{"compound": "Hf2Zr3C2N3", "space_group": "Cm", "system": "neutral N monovacancy (site 3 of 3), 30-atom cell", "method": "DFT-PBEsol", "N(E) within ~0.4 eV of E_F [states/eV per atom]": 0.225}
{"compound": "TiPd4Au3", "space_group": "C2/m", "method": "DFT-HSE06", "N(E) within ~0.4 eV of E_F [states/eV per atom]": 0.386}
{"compound": "Rh5Ni2", "space_group": "I4/mmm", "system": "neutral Ni on the Rh site (site 1 of 3), 35-atom cell", "method": "optPBE-vdW", "N(E) within ~0.4 eV of E_F [states/eV per atom]": 1.627, "degree of spin polarisation around E_F [%]": -5.26, "total magnetization of the cell [μB]": 3.074, "largest local magnetic moment (spin contribution) [μB]": 0.269}
{"compound": "hexagonal Ta2N", "space_group": "P-31m", "system": "W substitutional on Ta, 1 in 18", "method": "DFT-HSE06", "N(E) within ~0.4 eV of E_F [states/eV per atom]": 0.302}
{"compound": "1T-ZrTe2", "space_group": "P-3m1", "system": "Hf substituting for Zr, 1 in 9", "method": "rev-vdW-DF2", "N(E) within ~0.4 eV of E_F [states/eV per atom]": 0.342}
{"compound": "BaVNiAs2", "space_group": "I-4m2", "method": "DFT-PBEsol", "N(E) within ~0.4 eV of E_F [states/eV per atom]": 0.571, "degree of spin polarisation around E_F [%]": 39.95, "largest local magnetic moment (spin contribution) [μB]": 1.108}
{"compound": "Pt3Pd13", "space_group": "Amm2", "method": "r2SCAN+D3(BJ)", "N(E) within ~0.4 eV of E_F [states/eV per atom]": 1.611}
{"compound": "YSc2ZrSb2", "space_group": "I4mm", "system": "neutral Sb monovacancy (next to 4 Sc, 4 Y and 1 Zr), 30-atom cell", "method": "WC", "N(E) within ~0.4 eV of E_F [states/eV per atom]": 1.145}
{"compound": "Ni2Ge", "space_group": "P63/mmc", "system": "Al substituting for Ni (14-fold site), 25% Al", "method": "DFT-r2SCAN", "N(E) within ~0.4 eV of E_F [states/eV per atom]": 0.326}
{"compound": "La2IrIn8", "space_group": "Cmmm", "method": "optB88-vdW", "N(E) within ~0.4 eV of E_F [states/eV per atom]": 0.422}
{"compound": "TiTaMoRh", "space_group": "F-43m", "system": "Cr substitutional on Mo, 1 in 8", "method": "DFT-r2SCAN", "N(E) within ~0.4 eV of E_F [states/eV per atom]": 0.505}
{"compound": "Zr5Co2Ga", "space_group": "I4/mcm", "system": "Cd substitutional on Ga, 1 in 4", "method": "DFT-HSE06", "N(E) within ~0.4 eV of E_F [states/eV per atom]": 0.747}
{"compound": "cubic perovskite BaNbO3", "space_group": "Pm-3m", "system": "Gd substituting for Nb, 1 in 7", "method": "DFT-HSE06", "N(E) within ~0.4 eV of E_F [states/eV per atom]": 0.162, "degree of spin polarisation around E_F [%]": 7.98, "total magnetization of the cell [μB]": 6.031, "largest local magnetic moment (spin contribution) [μB]": 6.909}
{"compound": "Sc2ZrNi4Si4", "space_group": "Immm", "method": "r2SCAN+rVV10", "N(E) within ~0.4 eV of E_F [states/eV per atom]": 0.480}
{"compound": "ScTiAl6", "space_group": "P4/mmm", "method": "DFT-PBEsol", "N(E) within ~0.4 eV of E_F [states/eV per atom]": 0.441}
{"compound": "Hf2NiAl3", "space_group": "P63/mmc", "system": "neutral Ni monovacancy, 36-atom cell", "method": "DFT-HSE06", "N(E) within ~0.4 eV of E_F [states/eV per atom]": 0.632}
{"compound": "La3In4Ge", "space_group": "I4/mcm", "method": "DFT-PBEsol", "N(E) within ~0.4 eV of E_F [states/eV per atom]": 0.643}
{"compound": "WAl12", "space_group": "Im-3", "system": "Ti substitutional on W, 1 in 4", "method": "r2SCAN+SOC", "N(E) within ~0.4 eV of E_F [states/eV per atom]": 0.389}
{"compound": "ordered ScTe0.25Se0.75", "space_group": "Pmmm", "system": "neutral Se on the Te site, 32-atom cell", "method": "DFT-PBEsol", "N(E) within ~0.4 eV of E_F [states/eV per atom]": 0.629}
{"compound": "Hf3TaSe8", "space_group": "P-3m1", "method": "r2SCAN+rVV10", "N(E) within ~0.4 eV of E_F [states/eV per atom]": 0.241}
{"compound": "Ti3AgAl4", "space_group": "P2/m", "system": "neutral Ag vacancy, 32-atom cell", "method": "DFT (LDA)", "N(E) within ~0.4 eV of E_F [states/eV per atom]": 0.769}
{"compound": "Zr3CoAl3Sn2", "space_group": "P31m", "system": "neutral Co on the Sn site, 27-atom cell", "method": "optB88-vdW", "remark": "doubtful: the cells may be in different spin or electronic states, so their differences needn't come from the stated change", "N(E) within ~0.4 eV of E_F [states/eV per atom]": 0.664}
{"compound": "Ti2SiGe3", "space_group": "C222", "method": "DFT (LDA)", "N(E) within ~0.4 eV of E_F [states/eV per atom]": 0.397}
{"compound": "V2NbGa2", "space_group": "P4/mbm", "method": "optB86b-vdW", "N(E) within ~0.4 eV of E_F [states/eV per atom]": 0.624}